{"formula": "Ge₄SeS₃", "sg": "P1̄", "xc": "QSGW with the vertex", "bandgap E_g (QSGW + vertex) [eV]": 1.96, "vertex-corrected QSGW direct band gap [eV]": 1.96}
{"formula": "Ti₁₅NbS₃₂", "sg": "R3̄m", "xc": "r2SCANh", "calculated energy band gap [eV]": 0.00}
{"formula": "Ho4Se3", "sg": "R-3m", "xc": "r2SCAN+rVV10", "E_f [eV/atom]": -1.71}
{"formula": "AgCd₂GaSe₂S₂", "sg": "Cm", "case": "(313̄) surface", "xc": "r2SCAN+rVV10", "surface energy per unit area [J/m^2]": 0.43}
{"formula": "Zr4As3", "sg": "I-43d", "xc": "r2SCAN+rVV10", "mean atomic volume [Å³ per atom]": 19.2}
{"formula": "GeSi2Se6", "sg": "Ibam", "case": "(110) surface", "xc": "r2SCAN+rVV10", "VBM depth below vacuum [eV]": 5.95}
{"formula": "Mg2P2Se6", "sg": "C2/m", "case": "(001) surface", "xc": "r2SCAN+rVV10", "VBM depth below vacuum [eV]": 6.24}
{"formula": "Bi₄GeS₇", "sg": "C2/m", "xc": "DFT-HSE06", "calculated energy band gap [eV]": 1.11}